Calculations on the etch step (*O)3Si(CH3) + HCl(g) → (*O)3SiCl + CH4(g) (HCl replacing CH3) on a-SiO₂ with 4.1 Si-CH₃ groups/nm² (initial d(Si-O) = 1.61, 1.64, 1.66 Å and d(Si-C) = 1.84 Å at the reacting Si, 1.84 Å bond broken, cell area 1.45 nm²) with RPBE//r2SCAN+rVV10 (remark: r2SCAN+rVV10 missed its lab check on barriers; may include the release of crowding strain; one patch of a glass that a learned potential made; one site of one small amorphous model) yield an Ea (from the adsorbed state) of 2.19 eV, a TS energy relative to isolated reactants of 2.16 eV and an energy barrier for the back reaction from the adsorbed product complex of 3.02 eV. With r2SCAN+rVV10, we obtain for the reaction SH* → S* + H* (decomposition of an adsorbed fragment; the group's H moves to a surface Si atom that is two bonds from its site, and its S atom bonds to a surface Si atom that is two bonds from its site) at the two atoms of one dimer (Si-SH and Si-H) on otherwise clean Si(001)-2×1 (2.36 nm² cell) (remark: this method missed its lab check on barriers; a spin crossing wasn't calculated) a barrier height with respect to the start of the path of 0.70 eV. Calculations on the reaction Ru(C5H5)* + H2 → RuH(C5H5)* + H* (with that H on an atom that held the fragment) on TiN(111), with a full layer of O in the places of the next N, and H on one O in three, carrying the product of O-H* + RuCp2 → O-Ru(C5H5)* + CpH (0.93 nm² cell) with optB88-vdW//r2SCAN+rVV10 (remark: not checked against measurements) yield an activation barrier relative to the adsorbed state of 0.75 eV, an ETS relative to the separated reactants of 0.61 eV and a ΔEr for forming the adsorbed products from the non-interacting reactants of 0.53 eV. With rev-vdW-DF2//r2SCAN+rVV10, we obtain for the reaction N-H* + N-SiCl3* → (N)2SiCl2* + HCl (later ligand exchange; following N-H* + SiCl4 → N-SiCl3* + HCl; the grafted Si is bonded to one NH of the surface) on NH₂/NH-terminated β-Si₃N₄(0001) (6.0 NH₂ nm⁻², 6.0 NH nm⁻²) (A = 1.50 nm² per surface cell) (remark: r2SCAN+rVV10 missed its lab check on barriers) a reaction barrier of 1.86 eV and a reverse barrier height with respect to the products in their adsorbed state of 1.50 eV. Calculations on the reaction Ru(EtCp)2 → C14H17Ru* + H* (by C-H scission; Ru(EtCp)2 = bis(ethylcyclopentadienyl)ruthenium) on Ru(0001), with a full layer of H in fcc hollows (1.01 nm² cell) with RPBE//r2SCAN+rVV10 (remark: r2SCAN+rVV10 missed its lab check on barriers) yield an activation barrier relative to the adsorbed state of 2.17 eV and an ETS relative to the separated reactants of 2.45 eV. With r2SCAN+rVV10, we obtain for the reaction SiH2(g) → SiH2* (addition to dangling bonds; the Si atom bridges the two sites) at neighbouring atoms of two dimers in one row (bare Ge and bare Ge) on clean (001) surface of silicon with 2×1 periodicity (A = 2.36 nm² per surface cell) (remark: this method missed its lab check on barriers; a state with two lone dangling bonds may have a lower, spin-polarized form; no saddle was found) a barrier height with respect to the start of the path of 0.00 eV. With RPBE//r2SCAN+rVV10, we obtain for the reaction SiCl2(g) + H* → SiHCl2* (insertion in a surface bond) at a surface Ge atom on (2×1) phase of H-covered Ge(001) (A = 2.56 nm² per surface cell) (remark: not checked against measurements) an Ea from the adsorbed state of 0.51 eV, an ETS relative to separated reactants of 0.66 eV, an activation energy of the reverse reaction of 1.88 eV and an energetic span δE, max(Ej − Ei) with state j after state i of 0.66 eV. With optB88-vdW//r2SCAN+rVV10, we obtain for the reaction Hf(NO3)4 → Hf(NO3)3* + NO3* on hydroxylated monoclinic ZrO₂ (-111) surface with a bridging OH density of 4.5 nm⁻² (A = 1.33 nm² per cell) (remark: r2SCAN+rVV10 missed its lab check on barriers; a higher saddle may lie on the way; includes a rearrangement of the surface; the adsorbed molecule has a nearly broken bond) an activation barrier relative to the adsorbed state of 0.77 eV. Calculations on the reaction Si2H6(g) → SiH3* + SiH3* (dissociative adsorption) at the two atoms of one dimer (bare Si and bare Si) on otherwise H-covered Si(001)-2×1, with one C atom in the nearest like top site that isn't bonded to the site (2.36 nm² cell) with RPBE//r2SCAN+rVV10 (remark: r2SCAN+rVV10 missed its lab check on barriers) yield an Ea from the adsorbed state of 0.67 eV, an ETS relative to separated reactants of 0.81 eV, an activation energy of the reverse reaction of 2.70 eV and an energetic span δE, max(Ej − Ei) with state j after state i of 0.81 eV. With HSE06-D3(BJ)//r2SCAN+rVV10, we obtain for the reaction O-H* + Ti(OiPr)4 → O-Ti(OiPr)3* + iPrOH (first ligand exchange) on hydroxylated α-Al2O3(0001), with 15.3 bridging OH per nm² (1.37 nm² cell) (remark: r2SCAN+rVV10 missed its lab check on barriers) an Ea from the adsorbed state of 0.98 eV, an ETS relative to separated reactants of -0.79 eV, a reverse barrier height with respect to the products in their adsorbed state of 1.17 eV and an overall activation energy, largest rise from any state to a later one, with desorption included of 0.98 eV. With HSE06-D3(BJ)//r2SCAN+rVV10, we obtain for the reaction O-H* + HfCpCl3 → O-HfCl3* + CpH (HfCpCl3 = trichloro(cyclopentadienyl)hafnium) on amorphous TiO₂ surface bearing 4.1 OH groups per nm² (A = 1.46 nm² per cell) (remark: r2SCAN+rVV10 missed its lab check on barriers; one patch of a glass that a learned potential made) an activation barrier relative to the adsorbed state of 1.21 eV and an ETS relative to the separated reactants of -0.81 eV. With HSE06-D3(BJ)//r2SCAN+rVV10, we obtain for the reaction O-H* + RuCp2 → O-Ru(C5H5)* + CpH (RuCp2 = bis(cyclopentadienyl)ruthenium) on OH-covered Cu₂O(100) (5.6 bridging OH per nm²), a model for native Cu oxide (A = 1.43 nm² per cell) (remark: r2SCAN+rVV10 missed its lab check on barriers) an activation barrier relative to the adsorbed state of 2.42 eV and an ETS relative to the separated reactants of 1.48 eV. Calculations on the etch step NF3(g) → F (on 1 Hf) + NF2 (on 1 Hf) (NF3 breaking its N-F bond) on clean monoclinic HfO₂(-111) surface (surface area of 1.31 nm² per cell) with RPBE//r2SCAN+rVV10 (remark: not checked against measurements) yield an Ea from the adsorbed state of 0.36 eV, a transition state energy with respect to the separated reactants of 0.55 eV and a highest overall barrier between any state and a later state on the energy profile of 0.55 eV.